Ta5V (Cmmm), +0.75% biaxial strain in the (010) plane
functional: MS-PBEl
density of states within about 0.2 eV of the Fermi level: 1.461 states/eV per atom